DFT results

When the gallium aluminum nitride Ga2Al3N5 (Imm2, #44) (at p = 5 GPa) is calculated with r2SCAN, the distance from nitrogen to the furthest atom in its first coordination sphere is 1.947 angstrom and the volumetric change is -2.281 %.

We ran r²SCAN-L on intermetallic AgTi5 (P-6m2, #187) and found that its formation energy from the elements is 0.1 eV atom⁻¹.

We ran LDA on SeF6 (Im-3m) (at 8 GPa) and found that its frequency of the lowest Γ-point optical mode (negative values denote imaginary frequencies) is -120.6 cm⁻¹.

We ran PBEsol on Nb3TiC2N2 (Pmm2, #25) (remark: without LO-TO splitting) and found that its maximum zone-center phonon frequency (no LO-TO splitting) is 701 cm⁻¹.